Computed values

According to r²SCAN+SOC, a neutral zirconium vacancy (V<sub>Zr</sub>) (site 2 of 2) in ZrCuGa in Imm2 (24-atom supercell) has a density of states within about 0.4 eV of the Fermi energy of 0.614 states/eV per atom.

According to r²SCAN, Cu<sub>2</sub>Cr<sub>3</sub>SbS<sub>8</sub> in R-3m has a density of states within about 0.4 eV of the Fermi energy of 0.257 states/eV per atom, a spin polarization near E<sub>F</sub> of 27.83 % and a maximum site-projected spin moment of 2.863 μB.

According to PBEsol, sulfur-site carbon (C<sub>S</sub>) (4-fold site) in Nb<sub>3</sub>S<sub>4</sub> in P6<sub>3</sub>/m (6.25% C-doped) has a density of states within about 0.4 eV of the Fermi energy of 0.403 states/eV per atom.

At the rVV10 level, germanium-site copper (Cu<sub>Ge</sub>) in MnGaGe in P4/nmm (on 1 of 8 sublattice sites) shows a density of states within about 0.4 eV of the Fermi energy of 0.413 states/eV per atom, a spin polarization near E<sub>F</sub> of -23.64 % and a maximum site-projected spin moment of 1.959 μB.